Simulation summary

## (101) surface of α-cristobalite SiO₂ with 4.9 Q³ silanols/nm², band of the rock of CH3 bonded to Si (mixed with the antisymmetric Si-C stretch of CH3 bonded to Si; the 3rd highest in wavenumber of 3 such; 2 modes per cell) at the reacting site before the step O-SiMe3* + Si2Cl6 → O-Si(SiCl3)Cl2* + SiMe3Cl (earlier: SiMe3(NMe2) binds at O-H and loses NMe2 as HNMe2; SiCl3 = trichlorosilyl), 1.6 nm² surface cell
rev-vdW-DF2 results
remark: not checked against measurements; less sure, as it couples to atoms that were held
infrared band strength per cell for out-of-plane polarisation: 0.2 km/mol